{"compound": "monoclinic Li2PbO2", "space_group": "C2/c, #15", "method": "DFT-PBE", "remark": "doubtful", "directional harmonic mean hole mass ⟨1/mh*⟩⁻¹ [m₀]": 1.546}
{"compound": "spinel Sn3N4", "space_group": "Fd-3m, #227", "method": "DFT-PBE", "remark": "doubtful", "directional harmonic mean hole mass ⟨1/mh*⟩⁻¹ [m₀]": 0.820}
{"compound": "tetragonal LiBiHf2O6", "space_group": "I-42m, #121", "method": "DFT-PBEsol", "remark": "doubtful", "directional harmonic mean hole mass ⟨1/mh*⟩⁻¹ [m₀]": 1.335}
{"compound": "monoclinic Sc3InN4", "space_group": "C2/m, #12", "method": "DFT (LDA)", "directional harmonic mean hole mass ⟨1/mh*⟩⁻¹ [m₀]": 0.559}
{"compound": "monoclinic AlTaO4", "space_group": "C2/m, #12", "system": "(001) biaxial strain, ε = -1.2%", "method": "DFT-PBE", "directional harmonic mean hole mass ⟨1/mh*⟩⁻¹ [m₀]": 2.738, "energy difference ΔE with respect to the unstrained lattice [meV atom⁻¹]": 4.155, "average in-plane stress (tensile positive) [GPa]": -4.737}
{"compound": "orthorhombic FePCl", "space_group": "Pmn2_1, #31", "method": "DFT (LDA)", "remark": "doubtful", "directional harmonic mean hole mass ⟨1/mh*⟩⁻¹ [m₀]": 3.181}
{"compound": "monoclinic Cu2GaAlO4", "space_group": "C2/m, #12", "method": "MS2", "remark": "doubtful", "directional harmonic mean hole mass ⟨1/mh*⟩⁻¹ [m₀]": 1.728}
{"compound": "Zn4S2SeTe", "space_group": "P3m1", "method": "DFT-PBEsol", "directional harmonic mean hole mass ⟨1/mh*⟩⁻¹ [m₀]": 0.256}
{"compound": "ferroelectric LiTaO3", "method": "DFT-PBEsol", "remark": "doubtful", "directional harmonic mean hole mass ⟨1/mh*⟩⁻¹ [m₀]": 1.841}
{"compound": "tetragonal Hf2GeSiO8", "space_group": "I-4, #82", "method": "DFT (LDA)", "remark": "doubtful", "directional harmonic mean hole mass ⟨1/mh*⟩⁻¹ [m₀]": 1.443}
{"compound": "orthorhombic HfTi3O8", "space_group": "C222, #21", "system": "P = 16 GPa", "method": "DFT-PBEsol", "remark": "doubtful", "directional harmonic mean hole mass ⟨1/mh*⟩⁻¹ [m₀]": 1.771}
{"compound": "cubic AlGa3P4", "space_group": "P-43m, #215", "method": "DFT-r2SCAN", "directional harmonic mean hole mass ⟨1/mh*⟩⁻¹ [m₀]": 0.261}